Relaxed structures from a DFT study of these cases:
- N on O's site with added H near the interface of amorphous Al2O3 on amorphous InGa3Zn2O8
- N on O's site near the interface of amorphous Al2O3 on amorphous InGa3Zn2O8

They can include metastable forms and reference structures, such as a clean host or a free molecule. Learned potentials proposed many of the starting structures, and made any amorphous part.

A periodic cell (Al52Ga30HIn10NO157Zn20, charge +6), relaxed in r2SCAN:
271
Lattice="11 0 0 0 11 0 0 0 25.3497" pbc="T T T"
Ga 8.256 3.864 0.184
O 7.763 9.378 0.217
In 2.493 3.804 0.347
O 0.28 9.866 0.289
O 5.432 7.042 0.382
Zn 7.394 0.329 0.665
Zn 3.657 0.659 0.764
Ga 5.582 5.194 0.911
Ga 9.519 9.132 0.87
O 8.803 5.453 1.036
Ga 3.4 7.211 1.024
O 5.894 3.234 1.157
In 10.866 6.186 1.219
O 1.485 7.672 1.23
O 3.662 5.298 1.299
O 9.022 2.786 1.486
Zn 10.96 2.865 1.632
O 0.405 1.001 1.713
O 3.031 2.313 1.74
Zn 1.461 9.603 1.889
O 3.222 10.286 2.037
O 8.916 10.575 2.065
O 6.225 0.477 2.272
O 0.583 4.519 2.338
O 9.729 7.819 2.262
Zn 8.149 6.469 2.582
Ga 6.047 2.244 2.667
O 5.936 5.494 2.788
O 3.936 7.72 2.755
Ga 10.248 0.403 3.015
O 7.08 8.014 3.002
Zn 8.799 3.767 3.065
Zn 4.179 4.686 3.239
In 7.221 10.013 3.412
Ga 2.773 2.044 3.513
Ga 5.549 7.202 3.514
O 0.289 9.841 3.522
Ga 3.842 10.088 3.706
O 7.306 2.75 3.915
O 4.603 2.77 3.859
O 0.785 6.826 3.912
Ga 10.508 8.121 3.9
O 8.905 5.365 4.047
O 9.993 1.855 4.137
Ga 1.022 4.933 4.065
Zn 2.653 7.215 4.191
O 1.636 3.034 4.524
O 2.911 5.296 4.529
O 5.428 9.781 4.55
O 2.853 0.528 4.551
O 8.544 10.742 4.872
Ga 8.299 1.607 5.046
O 2.939 8.925 5.021
Zn 1.392 10.173 5.037
O 5.204 7.157 5.342
Ga 5.493 2.76 5.516
O 9.986 8.209 5.635
Zn 10.885 2.754 5.69
O 0.362 4.776 5.832
O 6.574 1.306 5.883
In 8.131 4.88 5.878
Ga 4.57 8.784 6.024
O 6.162 4.33 6.097
O 8.89 2.888 6.352
In 2.401 4.089 6.385
Zn 10.682 6.501 6.54
O 4.024 2.503 6.729
Zn 5.072 5.809 6.72
In 9.016 9.701 6.658
Zn 2.587 0.882 6.754
O 1.003 10.591 6.807
O 4.349 10.557 6.943
Ga 6.144 0.014 7.068
O 1.219 2.425 7.191
O 8.982 6.016 7.329
O 7 9.401 7.262
O 1.143 7.337 7.464
O 3.464 5.252 7.649
O 9.098 0.446 7.849
O 4.291 8.181 7.843
Ga 0.884 9.078 7.827
In 8.179 2.279 8.291
Zn 2.804 6.911 8.273
O 6.046 6.161 8.378
O 6.201 1.267 8.531
Ga 4.545 2.118 8.477
O 10.1 9.159 8.577
Ga 3.89 9.908 8.696
Ga 0.57 2.648 8.87
In 6.342 8.115 8.862
O 3.298 0.862 8.98
Zn 8.98 5.197 9.031
O 2.159 9.374 9.106
O 9.921 3.355 9.256
O 7.44 3.952 9.283
Ga 9.794 10.944 9.545
Ga 5.887 4.82 9.576
O 1.683 3.918 9.722
O 0.282 1.072 9.849
O 4.595 3.429 9.796
O 5.404 9.794 9.801
Zn 1.84 0.039 10.12
O 10.184 6.387 10.15
Ga 9.625 8.132 10.123
O 7.854 7.722 10.245
Zn 6.576 0.292 10.316
O 8.398 1.029 10.331
Ga 3.029 3.247 10.74
O 2.441 6.817 10.76
In 0.692 5.377 10.988
O 10.19 9.689 11.046
O 5.667 5.826 11.161
In 9.438 2.639 11.266
O 2.668 9.981 11.528
O 2.713 1.728 11.681
Ga 4.04 6.316 11.681
Zn 7.63 6.335 11.71
Zn 4.017 0.112 11.92
O 5.707 0.765 12.004
O 0.24 3.544 12.019
O 8.371 4.379 11.965
Ga 2.241 8.315 11.975
O 3.171 4.623 12.224
O 5.914 3.301 12.567
H 2.335 5.021 12.61
O 10.344 1.161 12.674
Ga 1.169 1.627 12.741
Ga 10.801 10.056 12.786
O 3.679 7.569 12.97
O 0.714 8.362 13.027
O 0.827 5.735 13.226
O 7.988 7.289 13.275
N 5.563 3.973 13.487
Ga 6.468 0.925 13.614
Al 8.184 3.784 13.576
O 1.329 10.955 13.613
O 8.008 1.978 13.702
Al 0.344 4.127 13.792
O 1.664 2.868 14.012
Zn 3.545 3.73 13.999
O 6.543 4.612 14.158
O 9.602 10.124 14.172
Ga 7.165 8.481 14.256
O 9.706 3.931 14.351
Al 0.568 7.161 14.353
O 6.684 10.265 14.389
Ga 9.526 1.025 14.535
Al 3.693 7.547 14.79
O 4.01 5.664 15.016
O 5.657 7.545 15.107
O 3.265 9.315 15.171
Al 1.883 10.514 15.237
O 5.591 1.45 15.254
O 2.019 6.927 15.301
O 10.276 7.568 15.511
O 10.689 1.967 15.734
Al 5.615 5.712 15.73
O 0.821 4.365 15.752
Al 9.753 9.396 15.81
Al 1.541 2.514 15.916
O 3.253 3.42 15.857
Al 2.439 5.278 15.964
Al 6.577 0.095 16.102
O 8.502 0.151 16.127
O 2.375 0.968 16.08
O 8.045 8.419 16.076
O 0.489 9.857 16.143
Al 9.937 3.649 16.186
Al 4.745 2.592 16.419
O 8.911 5.166 16.385
O 8.245 2.87 16.497
Al 8.979 6.888 16.54
O 5.769 4.072 16.577
Al 3.956 9.394 16.817
O 5.633 9.811 16.792
Al 6.255 8.126 16.922
O 6.758 6.313 17.016
Al 7.456 4.332 17.139
O 4.232 7.672 17.171
Al 8.394 1.398 17.406
O 6.703 1.077 17.701
O 2.712 5.386 17.687
O 2.796 10.161 17.752
O 4.262 1.824 17.939
O 1.553 2.659 17.855
Al 1.043 9.616 17.888
O 10.159 3.403 18.049
Al 2.634 0.948 18.172
O 1.479 7.886 18.19
Al 3.02 7.041 18.328
O 9.112 6.786 18.408
O 10.306 9.111 18.377
Al 1.512 4.367 18.527
O 0.85 0.3 18.563
O 0.237 5.587 18.641
O 6.827 8.293 18.584
O 9.408 0.926 18.695
Al 10.952 1.893 18.662
O 7.739 4.729 18.844
Al 9.595 4.877 18.943
Al 7.288 6.587 18.873
Al 10.887 7.38 18.943
Al 5.622 1.56 19.042
Al 9.552 10.31 19.47
O 4.625 9.126 19.751
Al 6.349 9.575 19.804
O 2.928 0.678 19.997
O 3.547 6.689 19.957
O 6.194 2.846 20.141
O 6.052 6.239 20.085
O 2.054 4.183 20.204
O 8.06 9.943 20.217
O 5.97 0.374 20.27
O 0.459 1.967 20.342
Al 1.124 0.193 20.496
O 1.839 9.48 20.473
Al 6.105 4.555 20.659
O 9.766 4.741 20.677
O 0.072 7.344 20.702
Al 3.526 10.094 20.77
Al 4.95 7.59 20.892
O 10.466 10.5 20.904
Al 3.01 5.433 21.023
Al 1.398 2.967 21.346
O 6.382 8.629 21.425
Al 6.741 1.592 21.507
O 4.433 4.459 21.466
Al 0.052 5.747 21.609
Al 1.609 8.078 21.58
O 3.502 8.406 21.923
Al 7.764 9.58 21.935
O 8.367 2.329 21.953
O 7.228 4.831 22.04
O 1.809 6.252 22.006
Al 8.888 4.166 22.126
O 1.175 0.311 22.32
O 2.708 2.422 22.408
O 0.456 4.002 22.383
O 4.025 10.915 22.436
Al 10.715 10.214 22.648
O 7.074 0.077 22.692
Al 4.218 3.229 22.689
O 5.689 2.297 22.809
O 5.091 6.641 22.774
O 9.189 9.049 22.8
O 9.789 5.911 22.878
Al 2.616 0.757 23.093
O 0.815 8.773 23.08
Al 6.554 5.837 23.335
Al 4.183 7.994 23.483
Al 5.45 10.835 23.494
Al 8.806 1.713 23.569
Al 9.283 7.433 23.57
O 10.101 0.545 23.933
O 9.336 3.549 23.921
O 7.563 7.154 23.959
Al 0.087 3.991 24.072
O 5.408 9.159 24.095
O 4.157 3.484 24.432
Al 5.782 2.564 24.735
O 6.62 4.614 24.684
O 2.907 7.902 24.669
O 2.242 0.488 24.767
O 7.561 1.935 24.827
Al 1.077 8.333 24.805
O 5.217 0.825 24.957
O 0.679 2.608 25.033
O 0.954 5.181 25.014
O 10.281 7.677 25.014
Al 6.584 8.209 25.023
Al 0.518 0.726 25.238

A periodic cell (Al52Ga30HIn10NO157Zn20, charge +6), relaxed in r2SCAN:
271
Lattice="11 0 0 0 11 0 0 0 25.3497" pbc="T T T"
Ga 8.248 3.855 0.184
O 7.758 9.375 0.213
In 2.487 3.797 0.339
O 0.278 9.864 0.282
O 5.427 7.043 0.384
Zn 7.387 0.324 0.652
Zn 3.654 0.662 0.755
Ga 5.579 5.193 0.9
Ga 9.516 9.129 0.865
O 8.8 5.441 1.05
Ga 3.395 7.209 1.016
O 5.89 3.233 1.147
In 10.862 6.181 1.213
O 1.48 7.668 1.23
O 3.657 5.294 1.291
O 9.006 2.783 1.498
Zn 10.947 2.858 1.636
O 0.4 0.996 1.712
O 3.03 2.313 1.738
Zn 1.458 9.607 1.88
O 3.221 10.283 2.025
O 8.918 10.57 2.057
O 6.232 0.478 2.267
O 0.569 4.516 2.342
O 9.732 7.814 2.26
Zn 8.152 6.47 2.588
Ga 6.055 2.245 2.655
O 3.934 7.721 2.746
O 5.934 5.49 2.778
Ga 10.245 0.398 3.018
O 7.082 8.016 2.984
Zn 8.79 3.79 3.063
Zn 4.175 4.677 3.22
In 7.229 10.013 3.404
Ga 2.783 2.034 3.511
Ga 5.552 7.201 3.493
O 0.292 9.835 3.519
Ga 3.845 10.077 3.69
O 4.611 2.769 3.849
O 7.301 2.76 3.919
O 0.789 6.816 3.93
Ga 10.516 8.115 3.893
O 10.002 1.862 4.133
Ga 1.031 4.92 4.064
O 8.897 5.374 4.072
Zn 2.658 7.206 4.178
O 2.861 0.515 4.545
O 1.645 3.023 4.521
O 2.919 5.287 4.523
O 5.432 9.77 4.528
O 8.575 10.746 4.846
Ga 8.31 1.612 5.035
O 2.945 8.913 5.016
Zn 1.407 10.169 5.027
O 5.219 7.153 5.323
Ga 5.522 2.755 5.495
O 9.985 8.188 5.628
Zn 10.897 2.737 5.696
O 0.374 4.761 5.833
O 6.588 1.286 5.859
In 8.162 4.878 5.915
Ga 4.582 8.781 6.005
O 6.198 4.301 6.145
O 8.9 2.876 6.362
In 2.417 4.06 6.377
Zn 10.705 6.493 6.514
In 9.066 9.72 6.635
O 4.04 2.492 6.697
Zn 5.087 5.799 6.681
Zn 2.58 0.859 6.781
O 0.971 10.568 6.793
O 4.372 10.539 6.93
Ga 6.163 0.004 7.056
O 1.227 2.408 7.197
O 7.041 9.396 7.206
O 9.033 6.001 7.378
O 1.127 7.315 7.512
O 3.494 5.235 7.627
O 4.314 8.167 7.824
Ga 0.896 9.069 7.838
O 9.123 0.428 7.859
Zn 2.829 6.901 8.203
In 8.195 2.262 8.302
O 6.08 6.163 8.343
Ga 4.565 2.109 8.44
O 6.223 1.261 8.512
O 10.108 9.122 8.586
Ga 3.916 9.892 8.692
In 6.406 8.124 8.794
O 3.312 0.858 8.933
Ga 0.596 2.646 8.889
Zn 9.043 5.156 9.058
O 2.179 9.395 9.088
O 9.93 3.325 9.261
O 7.472 3.945 9.325
Ga 5.901 4.796 9.488
Ga 9.806 10.925 9.558
O 4.632 3.428 9.742
O 1.688 3.911 9.73
O 5.461 9.781 9.745
O 0.289 1.056 9.859
Zn 1.883 0.058 10.136
Ga 9.611 8.124 10.119
Zn 6.564 0.289 10.325
O 8.396 1.009 10.329
O 7.842 7.66 10.257
O 10.09 6.329 10.456
Ga 3.074 3.254 10.736
O 2.344 6.855 10.823
O 5.516 5.905 11.096
H 6.121 6.67 11.146
O 10.17 9.671 11.058
In 0.811 5.349 11.151
In 9.466 2.583 11.272
O 2.743 9.952 11.493
O 2.672 1.696 11.62
Ga 3.823 6.194 11.802
Zn 8.486 6.232 11.835
Zn 3.976 0.165 12.004
O 5.69 0.778 12.008
O 8.415 4.283 12.025
Ga 2.235 8.349 12.047
O 0.232 3.497 12.052
O 3.177 4.512 12.116
O 5.968 3.333 12.617
O 10.325 1.12 12.688
Ga 1.143 1.654 12.715
Ga 10.782 10.07 12.806
O 3.665 7.551 13.011
O 0.712 8.401 13.089
O 0.499 5.78 13.292
O 8.043 7.293 13.271
N 5.59 4.109 13.442
Ga 6.448 0.89 13.623
Al 8.152 3.689 13.634
O 1.353 10.968 13.577
O 7.999 1.906 13.751
Al 0.29 4.127 13.829
Zn 3.399 3.838 13.89
O 1.59 2.85 14.033
O 6.579 4.654 14.188
O 9.604 10.111 14.214
Ga 7.189 8.454 14.265
O 9.669 3.844 14.411
Al 0.504 7.179 14.397
O 6.688 10.234 14.39
Ga 9.531 1.001 14.579
Al 3.673 7.53 14.833
O 4.007 5.676 15.039
O 5.678 7.528 15.1
O 3.247 9.308 15.168
Al 1.881 10.521 15.21
O 5.59 1.419 15.259
O 1.987 6.891 15.285
O 10.262 7.592 15.596
Al 5.627 5.693 15.714
O 10.678 1.925 15.802
O 3.25 3.425 15.772
O 0.801 4.341 15.786
Al 1.536 2.496 15.909
Al 9.745 9.408 15.877
Al 2.429 5.257 15.961
Al 6.568 0.067 16.11
O 2.393 0.963 16.062
O 8.017 8.402 16.091
O 0.498 9.876 16.137
O 8.498 0.109 16.17
Al 9.938 3.628 16.233
Al 4.72 2.588 16.374
O 8.915 5.155 16.433
O 8.252 2.856 16.576
O 5.77 4.051 16.565
Al 8.957 6.883 16.577
Al 3.937 9.396 16.813
O 5.614 9.79 16.784
Al 6.244 8.112 16.909
O 6.743 6.294 17.031
O 4.19 7.661 17.132
Al 7.439 4.324 17.168
Al 8.369 1.36 17.437
O 6.687 1.026 17.719
O 2.677 5.369 17.685
O 1.568 2.635 17.847
O 2.797 10.171 17.761
O 4.257 1.837 17.915
Al 1.045 9.628 17.873
O 10.22 3.435 18.089
Al 2.634 0.958 18.168
O 1.464 7.903 18.188
Al 2.99 7.027 18.308
O 10.28 9.129 18.337
O 9.081 6.801 18.441
Al 1.443 4.357 18.502
O 0.843 0.293 18.569
O 0.216 5.628 18.638
O 6.798 8.29 18.579
O 9.404 0.941 18.721
Al 10.957 1.885 18.662
O 7.722 4.73 18.872
Al 7.264 6.592 18.885
Al 10.873 7.402 18.943
Al 5.599 1.554 19.036
Al 9.581 4.905 18.95
Al 9.546 10.314 19.469
O 4.614 9.127 19.745
Al 6.336 9.578 19.796
O 3.53 6.692 19.936
O 2.929 0.686 19.993
O 6.183 2.84 20.132
O 6.031 6.241 20.091
O 2.013 4.187 20.182
O 8.05 9.943 20.208
O 5.951 0.373 20.273
O 0.455 1.956 20.345
Al 1.12 0.191 20.497
O 1.84 9.486 20.478
Al 6.1 4.552 20.647
O 9.762 4.75 20.68
O 0.06 7.362 20.703
Al 3.525 10.102 20.763
Al 4.931 7.593 20.881
O 10.464 10.485 20.901
Al 2.991 5.426 20.989
Al 1.386 2.972 21.338
O 4.416 4.456 21.443
O 6.37 8.629 21.419
Al 6.73 1.592 21.5
Al 0.045 5.754 21.604
Al 1.606 8.079 21.575
O 8.36 2.328 21.948
O 3.499 8.398 21.92
Al 7.754 9.579 21.927
O 7.222 4.828 22.032
O 1.803 6.25 21.988
Al 8.883 4.164 22.122
O 1.166 0.308 22.322
O 2.697 2.426 22.4
O 0.446 4.001 22.382
O 4.015 10.914 22.434
Al 10.709 10.209 22.645
O 7.067 0.077 22.688
Al 4.208 3.235 22.678
O 5.681 2.303 22.802
O 5.085 6.631 22.781
O 9.178 9.05 22.797
O 9.787 5.912 22.881
Al 2.607 0.761 23.087
O 0.808 8.767 23.078
Al 6.552 5.834 23.327
Al 4.179 7.986 23.479
Al 5.442 10.829 23.488
Al 8.799 1.711 23.562
Al 9.277 7.434 23.566
O 10.093 0.543 23.932
O 9.328 3.548 23.92
O 7.559 7.15 23.958
Al 0.078 3.993 24.069
O 5.401 9.155 24.091
O 4.15 3.485 24.423
Al 5.776 2.563 24.723
O 6.618 4.613 24.679
O 2.901 7.899 24.665
O 2.236 0.498 24.763
O 7.556 1.935 24.822
Al 1.073 8.33 24.802
O 5.215 0.823 24.95
O 0.666 2.61 25.036
O 0.95 5.18 25.012
O 10.274 7.676 25.014
Al 6.578 8.206 25.018
Al 0.51 0.726 25.234

A periodic cell (Al52Ga30HIn10NO157Zn20, charge +6), relaxed in r2SCAN:
271
Lattice="11 0 0 0 11 0 0 0 25.3497" pbc="T T T"
Ga 8.224 3.838 0.188
O 7.737 9.37 0.231
O 0.254 9.848 0.281
In 2.444 3.793 0.364
O 5.392 7.04 0.404
Zn 7.374 0.325 0.664
Zn 3.644 0.653 0.763
Ga 5.543 5.183 0.924
Ga 9.49 9.112 0.886
O 8.777 5.412 1.079
Ga 3.36 7.2 1.058
O 5.848 3.215 1.168
In 10.837 6.152 1.229
O 1.444 7.651 1.248
O 3.625 5.287 1.321
O 8.974 2.761 1.506
Zn 10.909 2.84 1.641
O 0.38 0.981 1.709
O 3.022 2.304 1.746
Zn 1.447 9.609 1.87
O 3.214 10.269 2.034
O 8.901 10.552 2.077
O 6.211 0.453 2.279
O 0.59 4.484 2.337
O 9.708 7.79 2.279
Zn 8.126 6.468 2.605
Ga 6.033 2.22 2.673
O 5.908 5.479 2.797
O 3.905 7.729 2.791
Ga 10.239 0.372 3.024
O 7.044 8.008 2.995
Zn 8.744 3.792 3.059
Zn 4.171 4.642 3.256
In 7.207 10.001 3.433
Ga 2.773 2.009 3.51
Ga 5.527 7.183 3.527
O 0.286 9.804 3.51
Ga 3.837 9.997 3.695
O 4.598 2.734 3.888
O 7.297 2.727 3.919
O 0.79 6.775 3.923
Ga 10.519 8.076 3.901
Ga 1.038 4.877 4.076
O 8.87 5.364 4.08
O 10.011 1.819 4.152
Zn 2.651 7.17 4.268
O 2.85 0.476 4.531
O 1.653 2.993 4.542
O 2.918 5.254 4.558
O 5.414 9.759 4.589
O 8.557 10.713 4.874
Ga 8.309 1.587 5.037
Zn 1.367 10.107 5.033
O 2.94 8.893 5.065
O 5.193 7.131 5.351
Ga 5.503 2.715 5.541
O 10.044 8.196 5.649
Zn 10.909 2.707 5.712
O 6.58 1.248 5.861
O 0.382 4.733 5.85
In 8.141 4.87 5.931
O 6.175 4.275 6.149
Ga 4.572 8.754 6.072
O 8.898 2.865 6.345
In 2.416 4.083 6.446
Zn 2.641 0.861 6.577
Zn 10.741 6.479 6.555
Zn 5.096 5.795 6.739
In 9.063 9.681 6.664
O 4.039 2.422 6.783
O 1.05 10.581 6.804
O 4.363 10.558 7.025
Ga 6.19 10.959 7.067
O 1.281 2.374 7.195
O 7.058 9.351 7.281
O 9.048 5.995 7.36
O 1.234 7.321 7.418
O 3.496 5.273 7.669
O 9.169 0.415 7.847
Ga 0.947 9.051 7.803
O 4.381 8.139 7.885
In 8.23 2.252 8.283
O 6.212 6.104 8.325
Zn 2.84 6.918 8.39
O 6.296 1.216 8.518
Ga 4.614 2.021 8.516
O 10.166 9.118 8.599
Ga 4.008 9.851 8.783
Ga 0.644 2.64 8.885
In 6.473 8.028 8.911
Zn 9.144 5.164 9.058
O 2.236 9.357 9.07
O 9.97 3.3 9.197
O 3.606 0.752 9.396
O 7.563 3.92 9.397
Ga 9.86 10.918 9.546
Ga 5.979 4.791 9.555
O 4.694 3.415 9.729
O 1.761 3.911 9.663
O 0.343 1.056 9.843
O 5.563 9.682 9.83
O 10.374 6.35 10.148
Zn 1.834 10.975 10.067
Ga 9.751 8.069 10.153
Zn 6.674 0.217 10.31
O 8.467 0.996 10.325
O 7.974 7.643 10.411
Ga 3.143 3.352 10.725
O 2.53 6.965 10.654
In 0.97 5.444 11.047
O 5.689 5.855 11.092
O 10.268 9.673 11.065
In 9.383 2.686 11.212
O 2.711 10.095 11.53
Zn 4.019 0.398 11.634
Ga 4.036 6.295 11.661
O 2.773 1.938 11.821
Zn 7.603 6.212 11.761
O 0.18 3.616 11.888
Ga 2.341 8.421 11.95
O 5.799 0.757 11.96
O 3.124 4.709 12.024
O 8.345 4.345 12.096
O 5.833 3.224 12.467
O 10.347 1.27 12.681
Ga 1.177 1.768 12.754
Ga 10.894 10.102 12.791
O 3.74 7.627 12.906
O 0.857 8.459 13.085
O 0.514 5.885 13.235
N 5.469 3.787 13.425
O 1.336 0.086 13.585
Ga 6.471 0.891 13.6
Al 0.151 4.237 13.553
O 7.26 6.827 13.623
Al 8.182 3.7 13.697
O 8.022 1.931 13.766
Zn 3.352 4.014 13.808
O 1.462 3.113 14.04
O 6.515 4.335 14.236
O 9.651 10.115 14.152
Al 0.599 7.232 14.382
Ga 7.189 8.527 14.356
O 6.816 10.279 14.383
Ga 9.592 1.028 14.52
O 9.693 4.03 14.471
Al 3.695 7.611 14.719
O 4.239 5.775 14.826
Al 6.011 6.108 14.852
O 5.54 7.876 15.097
O 5.598 1.333 15.23
O 2.094 6.849 15.24
O 3.241 9.348 15.161
Al 1.996 10.652 15.168
O 10.332 7.664 15.571
O 2.719 1.201 15.67
O 3.293 3.577 15.733
O 10.72 1.988 15.774
Al 1.557 2.592 15.886
Al 9.804 9.5 15.867
Al 2.614 5.286 15.991
Al 6.635 0.045 16.123
O 8.598 0.16 16.129
O 8.063 8.434 16.073
O 0.557 10.046 16.082
Al 4.371 2.203 16.242
O 0.913 4.351 16.22
Al 10.041 3.716 16.278
O 6.721 6.14 16.517
O 8.299 3.002 16.562
Al 9.023 6.973 16.621
O 9.126 5.238 16.697
Al 3.951 9.467 16.805
Al 6.057 7.982 16.924
O 5.652 9.803 16.85
O 5.681 3.644 16.977
Al 7.348 4.453 17.098
O 4.182 7.746 17.211
H 5.023 4.272 17.308
Al 8.434 1.456 17.357
O 2.756 10.368 17.595
O 6.784 1.036 17.666
O 2.763 5.413 17.724
O 1.636 2.473 17.846
Al 1.047 9.705 17.797
O 4.234 1.66 17.944
O 10.372 3.472 18.16
O 1.496 8.014 18.189
O 10.267 9.198 18.21
Al 1.297 4.377 18.259
Al 2.988 7.075 18.341
Al 2.646 0.973 18.445
O 9.059 6.955 18.521
O 6.689 8.155 18.549
O 0.203 5.761 18.573
O 0.828 0.24 18.691
O 9.416 0.992 18.68
Al 10.994 1.871 18.707
O 7.666 4.88 18.8
Al 9.564 5.007 18.812
Al 5.699 1.618 18.937
Al 10.887 7.492 18.937
Al 7.362 6.657 19.153
Al 9.537 10.351 19.418
Al 6.278 9.586 19.737
O 4.555 9.154 19.772
O 3.517 6.716 19.964
O 6.192 2.876 20.114
O 1.888 4.186 20.053
O 8.028 9.875 20.099
O 5.979 0.409 20.194
O 2.881 0.659 20.169
O 6.017 6.243 20.2
O 0.417 1.901 20.406
Al 1.058 0.139 20.588
O 9.671 4.832 20.584
O 1.814 9.46 20.552
Al 6.03 4.544 20.71
O 0.022 7.417 20.694
Al 2.9 5.386 20.883
Al 4.899 7.583 20.933
Al 3.487 10.06 20.873
O 10.384 10.454 20.919
Al 1.323 3.019 21.292
O 4.321 4.436 21.418
O 6.357 8.632 21.376
Al 6.695 1.606 21.478
Al 10.967 5.782 21.529
Al 1.568 8.047 21.609
O 8.34 2.331 21.935
O 1.741 6.207 21.929
Al 7.738 9.595 21.859
O 3.484 8.385 21.975
Al 8.883 4.174 22.076
O 7.192 4.801 22.063
O 0.308 3.998 22.325
O 1.108 0.24 22.398
O 2.6 2.452 22.406
O 3.98 10.918 22.488
O 7.025 0.075 22.638
Al 4.135 3.232 22.683
Al 10.641 10.167 22.678
O 5.631 2.321 22.781
O 9.733 5.93 22.831
O 5.077 6.619 22.814
O 9.114 9.04 22.797
Al 2.554 0.776 23.103
O 0.743 8.706 23.101
Al 6.539 5.815 23.359
Al 4.167 7.959 23.533
Al 5.429 10.822 23.502
Al 8.774 1.729 23.557
Al 9.243 7.429 23.574
O 9.293 3.56 23.923
O 10.035 0.531 23.951
Al 0.047 3.987 24.045
O 7.539 7.127 23.998
O 5.392 9.145 24.102
O 4.102 3.47 24.43
Al 5.742 2.57 24.725
O 6.579 4.595 24.706
O 2.872 7.884 24.696
O 2.214 0.517 24.787
O 7.524 1.936 24.816
Al 1.036 8.297 24.823
O 5.207 0.821 24.957
O 0.627 2.607 25.026
O 0.916 5.176 24.992
O 10.231 7.654 25.033
Al 6.56 8.198 25.042
Al 0.478 0.718 25.231
